DFT results

[MACE-MPA-0 (machine-learned potential)] TiTaWN3 [Pm], at 3 GPa: volume = 10 Å³ per atom
[PET-MAD-S 1.6 (machine-learned potential)] ordered Ba0.5Sr0.5ZrO3 [P4/mmm], +2% biaxial strain in the (001) plane: volume = 15 Å³ per atom
[PET-OMat-S (machine-learned potential)] ZrRuBi [P-62m], at 2 GPa: volume = 20 Å³ per atom
[GGA-PBE] NaZn2Ta3O10 [P4/mmm]: volume = 14 Å³ per atom
[GGA-PBE] ZrS2 [Fm-3m]: volume = 20 Å³ per atom
[r²SCAN] CdZrCSe [P3m1], -2% uniaxial strain along [0001]: volume = 23 Å³ per atom
[PET-MAD-S 1.6 (machine-learned potential)] CoNiSi4 [R-3m], +3% biaxial strain in the (10-10) plane: volume = 13 Å³ per atom
[PET-OMAD-S (machine-learned potential)] B5P3As2 [R3m]: volume = 12 Å³ per atom